First-principles data

When MnSiAl2 in I4/mmm is calculated with MACE-MPA-0 (machine-learned potential), the B_0 is 110 GPa.

We ran SevenNet-l3i5+D3(BJ) (machine-learned potential) on ordered Cd0.25Hg0.25Zn0.5S in Pm (constrained to the CdHgZn2Se4 lattice) and found that its B_0 is 31 GPa.